DFT results

| crystal | space group | system | theory | result |
|---|---|---|---|---|
| epsilon-Ag2V4O11 | C2/m | - | r2SCAN meta-GGA | rms displacement u_rms of Ag along [100] at T = 298 K 0.118 Å; √⟨u_b²⟩ of Ag at 298 K 0.101 Å; r.m.s. amplitude of thermal vibration of Ag along the c-axis at T = 298 K 0.115 Å; rms displacement u_rms of V along [100] at T = 298 K 0.088 Å; √⟨u_b²⟩ of V at 298 K 0.066 Å; r.m.s. amplitude of thermal vibration of V along the c-axis at T = 298 K 0.078 Å |
| CuZr4Sc | P4/mmm | - | r2SCAN meta-GGA | electron count per formula unit in the interstitial region 0.24 |
| Al3Ir2NiZr2Hf | Amm2 | recoil-free γ-ray resonance absorption by iridium-193 | r2SCAN meta-GGA | Mössbauer quadrupole splitting of iridium 6.69 mm/s; electric field gradient (EFG) V_zz at iridium nuclei 43.3 ×10²¹ V/m²; Ir-site field-gradient asymmetry parameter 0.04 |
| RhY4Br5 | C2/m | - | r2SCAN+rVV10 | total magnetic moment per atom 0.00 μB per atom |
| LaSe2 | P21/c | - | HSE06 with spin–orbit coupling | undoped electrical conductivity normalised by relaxation time τ (third principal axis, 300 K) 2.6e-06 ×10¹⁸ per Ω m s |
| Pt8Pd2Ta | C2/m | - | r2SCAN meta-GGA | Pd-site field-gradient asymmetry parameter 0.31 |
| LiB6C | Amm2 | holes | HSE06 with spin–orbit coupling | Seebeck coefficient α for a doping density of 1e+18/cm³ at 900 K 613 μV/K; Seebeck coefficient α for a doping density of 1e+19/cm³ at 900 K 418 μV/K; Seebeck coefficient α for a doping density of 1e+20/cm³ at 900 K 250 μV/K; Seebeck coefficient α for a doping density of 1e+21/cm³ at 900 K 156 μV/K |
| Sc2IrAuGa4 | Amm2 | - | r2SCAN meta-GGA | absolute value of the nuclear quadrupole coupling constant of gold 219 MHz; highest-frequency Au NQR line 112 MHz |
| TiBa2O4 | P21/c | La(Ba), Wyck. 4e, frac. coords 0.03 -0.0 0.3, defect's lowest-energy growth limit | r2SCAN with HSE06 band edges | formation energy ΔE_f with the Fermi level at the center of the bandgap -1.08 eV |
| HgIrP2O8 | C2/m | - | HSE06 hybrid DFT | calculated energy band gap 1.22 eV |
| Pt9FeTi2 | P4/mmm | - | r2SCAN with spin–orbit coupling | Fe orbital moment for magnetization along the a axis 0.056 Bohr magnetons; local orbital moment on Fe for spin quantisation along the c axis 0.054 Bohr magnetons |
| AgCuF6 | P312 | - | r2SCAN meta-GGA | r.m.s. amplitude of thermal vibration of Ag along the c-axis at T = 298 K 0.068 Å; u_rms of Ag perpendicular to c at 298 K 0.075 Å; r.m.s. amplitude of thermal vibration of Cu along the c-axis at T = 298 K 0.071 Å; u_rms of Cu perpendicular to c at 298 K 0.076 Å; r.m.s. amplitude of thermal vibration of F along the c-axis at T = 298 K 0.108 Å; u_rms of F perpendicular to c at 298 K 0.104 Å |
| Zr3Ru2Pt | P4/mmm | - | r2SCAN meta-GGA | electric field gradient (EFG) V_zz at platinum nuclei -2.72 ×10²¹ V/m²; Pt-site field-gradient asymmetry parameter 0.00 |
| Sc6IrP2 | P-62m | - | r2SCAN meta-GGA | spin stiffness D 372 meV Å²; A_ex 3.1 pJ/m |
| ScTiAu6 | Pmm2 | - | r2SCAN with spin–orbit coupling | Sc orbital moment for magnetization along the a axis 0.005 Bohr magnetons |
| Zr4CoGe | P4/mcc | - | r2SCAN with spin–orbit coupling | local orbital moment on Co for spin quantisation along the c axis 0.033 Bohr magnetons |
| AuRhLa | Pmma | - | r2SCAN meta-GGA | electric field gradient (EFG) V_zz at gold nuclei 29.8 ×10²¹ V/m²; Au-site field-gradient asymmetry parameter 0.94; absolute value of the nuclear quadrupole coupling constant of gold 395 MHz; highest-frequency Au NQR line 225 MHz |
| Mg2SiO4 | Fd-3m | Cl on O's site, in the growth that favours it most | r2SCAN with HSE06 band edges | E_f(q = +1, E_F = E_VBM) -0.96 eV; E_f(q = -1, E_F = E_VBM) 10.29 eV |
| IrRhRuTa | Pmmm | - | r2SCAN meta-GGA | absolute value of the nuclear quadrupole coupling constant of iridium 52.4 MHz; highest-frequency Ir NQR line 27.0 MHz |
| AgBa4Ge | C2/c | - | r2SCAN meta-GGA | spin polarization at the Fermi level 15 % |
| Bi5MnLa3 | P63/mcm | - | r2SCAN+rVV10 | distance to the convex hull 39 meV atom⁻¹ |
| ZnAu8Mn2 | C2/m | - | r2SCAN with spin–orbit coupling | magnetocrystalline anisotropy constant 0.030 MJ/m³; magnetic anisotropy energy (MAE) 0.017 meV per magnetic atom |
| gamma-TeO2 | - | V(Te) | r2SCAN with HSE06 band edges | (+1/0) thermodynamic transition level above the valence band edge 0.65 eV |
| GaIr2Ni4Si | P-4m2 | - | r2SCAN meta-GGA | electric field gradient (EFG) V_zz at iridium nuclei 7.14 ×10²¹ V/m²; Ir-site field-gradient asymmetry parameter 0.24; absolute value of the nuclear quadrupole coupling constant of iridium 141 MHz; highest-frequency Ir NQR line 71.1 MHz |